F⁻ attack on a WO2(OH)-OWO2OH cluster representing WO3 with W–O bond rupture in aqueous medium, 2 additional explicit H₂O, etchant at 1 mol L⁻¹, path starting with binding of the new group at the metal center
functional: ωB97M-V/SMD//B3LYP-D4
remark: this method missed its lab check; includes the metal's uptake of water; the metal may hold too few waters; forms with a further bridge, which can be much lower, were left out
electronic energy of the reactant complex relative to the isolated reactants: -134.1 kJ/mol
ΔE_elec of TS1 (W-F formation) vs. separated reactants: -131.6 kJ/mol
electronic energy of the intermediate (bond intact, new non-water ligand on the metal) relative to separated reactants: -164.7 kJ/mol
electronic energy ΔEel of the second TS (H transfer with rupture of the W–O bond) referenced to the infinitely separated reactants: -114.0 kJ/mol
electronic energy of the post-reactive complex measured from the reactants at infinite separation: -143.6 kJ/mol

the aqueous cleavage of the Si-N bond of SiH(OH)2-NHSiH3 (a cluster model of silicon nitride) by H3PO4 with H3O⁺, 3 further explicit waters, etchant at 1 mol/L, its parts already together, associative path
functional: ωB97M-V/SMD//B3LYP-D4
remark: this method missed its lab check
electronic energy of the reactant complex relative to the isolated reactants: -57.9 kJ/mol
electronic energy of the first transition structure (Si–O formation accompanied by H transfer) measured from the reactants at infinite separation: -44.7 kJ/mol
electronic energy of INT (adduct) relative to infinitely separated reactants: -76.9 kJ/mol
Eel(TS2, Si–N cleavage) − Eel(separated reactants): -65.1 kJ/mol
electronic energy of the post-reactive complex measured from the reactants at infinite separation: -124.3 kJ/mol

the aqueous cleavage of the Si-O bond of Si(OH)3-OH by water (helped by H2SO4), 3 further explicit waters, etchant at 1 mol/L, its parts already together, associative path
functional: ωB97M-V/SMD//B3LYP-D4
remark: this method missed its lab check
electronic energy of the reactant complex relative to the isolated reactants: -51.3 kJ/mol
electronic energy of the first transition structure (Si–O formation accompanied by H transfer) measured from the reactants at infinite separation: -9.0 kJ/mol
electronic energy of adduct IM1 with respect to the separated reactants: -21.3 kJ/mol
electronic energy ΔE of the second TS (transfer of H) measured from the separated reactants: -10.9 kJ/mol
electronic energy of the adduct intermediate IM2 with respect to the separated reactants: -14.8 kJ/mol
electronic energy of TS3 (Si-O bond cleavage) relative to the separated reactants: -9.0 kJ/mol

the aqueous oxidation of the Ge-H bond of GeH2(GeH3)-H (a cluster model of germanium) by peracetic acid with HF, 3 further explicit waters, etchant at 1 mol/L, its parts already together, one-step oxidation
functional: ωB97M-V/SMD//B3LYP-D4
remark: this method missed its lab check
electronic energy of the reactant complex relative to the isolated reactants: -21.9 kJ/mol
electronic energy of the post-reactive complex measured from the reactants at infinite separation: -427.2 kJ/mol

SiF3–NHBH2 + H2O (aqueous Si–N cleavage assisted by H3PO4, SiBN cluster model), 3 additional explicit water molecules, 1 M etchant, associative mechanism
functional: ωB97M-V/SMD//B3LYP-D4
remark: this method missed its lab check
electronic energy of the reactant complex relative to the isolated reactants: -29.9 kJ/mol
electronic energy of adduct IM1 with respect to the separated reactants: -38.5 kJ/mol
electronic energy ΔE of the second TS (transfer of H) measured from the separated reactants: -38.0 kJ/mol
electronic energy of the adduct intermediate IM2 with respect to the separated reactants: -42.7 kJ/mol
ΔE(TS3, H transfer) relative to isolated reactants: 5.9 kJ/mol
relative electronic energy of intermediate 3 (adduct, separated reactants as zero): -38.8 kJ/mol

aqueous etch step in which OH⁻ breaks the Si-O bond of the Si(CH2Cl)(CH3)2-OSiH3 cluster (a model for a silylated oxide or low-k layer), 3 additional explicit water molecules, 1 M etchant, associative mechanism
functional: ωB97M-V/SMD//B3LYP-D4
remark: this method missed its lab check
electronic energy of the reactant complex relative to the isolated reactants: -28.6 kJ/mol
ΔE_elec of TS1 (Si-O formation) vs. separated reactants: -5.8 kJ/mol
electronic energy of INT (adduct) relative to infinitely separated reactants: -26.4 kJ/mol
Eel(TS2, Si–O cleavage) − Eel(separated reactants): -15.8 kJ/mol
electronic energy of the post-reactive complex measured from the reactants at infinite separation: -64.2 kJ/mol

acid hydrolysis of the Si–O bond in SiF3-OSn(OH)3 (tin silicate cluster model) with H3O⁺ in aqueous solution, 3 additional explicit water molecules, 1 M etchant, associative mechanism
functional: ωB97M-V/SMD//B3LYP-D4
remark: this method missed its lab check; includes the metal's uptake of water; the metal may hold too few waters; forms with a further bridge, which can be much lower, were left out
electronic energy of the reactant complex relative to the isolated reactants: -124.3 kJ/mol
electronic energy of the first transition structure (Si–O formation accompanied by H transfer) measured from the reactants at infinite separation: -90.8 kJ/mol
electronic energy of adduct IM1 with respect to the separated reactants: -116.5 kJ/mol
electronic energy of the adduct intermediate IM2 with respect to the separated reactants: -112.4 kJ/mol
electronic energy of TS3 (Si-O bond cleavage) relative to the separated reactants: -92.5 kJ/mol
electronic energy of the post-reactive complex measured from the reactants at infinite separation: -113.4 kJ/mol

aqueous cleavage of the Si-O bond of Si(C(CH3)3)(CH3)2-OSiH3 (a cluster model of a silylated oxide or low-k film) by water (helped by H3PO4), direct mechanism with no adduct intermediate, 3 additional explicit waters, etchant concentration 1 mol/L
functional: ωB97M-V/SMD//B3LYP-D4
remark: this method missed its lab check
electronic energy of the reactant complex relative to the isolated reactants: -40.9 kJ/mol
electronic energy of the transition state relative to the separated reactants (Si-O forms, Si-O breaks and 2 H transfers): 52.4 kJ/mol
electronic energy of the post-reactive complex measured from the reactants at infinite separation: -23.0 kJ/mol